Computed values

[DFT-PBEsol] rhombohedral K2TlRhF6 (R3, #146): magnetic moment = 0.00 μ_B/atom
[DFT-r2SCAN] tetragonal Ag2ZnHfTe4 (P-42m, #111): magnetic moment = 0.00 μ_B/atom